Compound	Symmetry	Case	experiment	Theory	Remark	Result
YTlSSe	P-6m2	uniaxial [0001] strain of -3.6%, laterally clamped	-	WC	-	calculated smallest direct gap 1.906 eV
MgLaNi2P2	P-3m1	biaxially strained by -1% in the (11-20) plane	-	LDA	-	volume 15 Å³/atom
Cs2N3Br	P4/mbm	-	-	HSE06	-	calculated smallest direct gap 5.190 eV
InAlS2	C2/c	-	-	PBEsol	-	density 3.672 g/cm³; mean distance to the nearest neighbour 2.432 Å; lattice constant a 9.814 Å; lattice constant b 8.053 Å; lattice constant c 5.885 Å; β of the conventional cell 126.8 °
RbKAuAs	Ama2	-	-	HSE06	-	calculated band gap 1.6 eV
Mg2CdZnO4	R-3m	-	-	LDA	-	elastic constant C33 326.2 GPa; elastic constant C44 88.59 GPa; Poisson's ratio (Hill average) 0.274; longitudinal speed of sound in a polycrystal 7.129 km/s; transverse speed of sound in a polycrystal 3.978 km/s; elastic Debye temperature 611.9 K
ZrCoSi2	R-3m	-	-	MS2	-	volume 14 Å³/atom
PtPdAl2	Fm-3m	-	-	SevenNet-l3i5 (machine-learned potential)	-	volume 15 Å³/atom
W2Ru2CuAl3	P4mm	-	-	r2SCAN	-	density of states within about 0.2 eV of the Fermi level 0.619 states/eV per atom
Ru2Si	I4/mmm	fixed Pt2Si cell	-	HSE06	without LO-TO splitting	top optical phonon 360 cm-1
CaSeO4	I41/amd	-	-	mBEEF	-	volume 14 Å³/atom
ScHf4N4	I4/m	-	-	HISS	-	calculated band gap 0.0 eV
WP4	C2/m	-	-	PET-OMat-S (machine-learned potential)	-	volume 16 Å³/atom
akimotoite (MgSiO3)	-	uniaxially strained by -1.5% along [1-100]	unstrained MgSiO3 (phase not stated): static permittivity = 6 (ceramic, at 1 MHz)	r2SCAN	-	static permittivity 9
B2NP	P-4m2	pressurized to 4 GPa	-	HSE06	-	calculated band gap 2.1 eV
MnAu2Ga	Fm-3m	-	-	PBEsol	-	calculated band gap 0.0 eV
La3Hg2	I4/mmm	-	-	AM05	-	energy of formation -0.4 eV/atom
Tl2LiIrCl6	I4/m	-	-	SG4	-	calculated band gap 1.4 eV
AuIn2Pd2Sb	R-3m	-	-	HSE06	-	calculated band gap 0.0 eV
LaYCo	Immm	pressurized to 2 GPa	-	PBEsol	-	volume 24 Å³/atom
CuSbSe	Pmn21	-	-	rev-vdW-DF2	-	energy of formation -0.1 eV/atom
B5N2P2Sb	R3m	-	-	PBEsol	-	lowest optical phonon at the zone centre (negative if imaginary) 76.22 cm⁻¹
GaB2P3	Imm2	-	-	rVV10	-	volume 15 Å³/atom
MgCdZn2S4	P-42m	-	-	HSE06	-	calculated smallest direct gap 3.198 eV